Simulation summary

According to rev-vdW-DF2, the (112̄0) surface plane of Pd1 Rh1 (P3m1) (5.4 Å thick film) has a DOS near EF (about ±0.2 eV) of 1.873 states/eV per atom.
According to r2SCAN+D3(BJ), the (110) surface of ScZrRuAg (P4mm) (6.7 Å film) has a DOS near EF (about ±0.2 eV) of 0.678 states/eV per atom.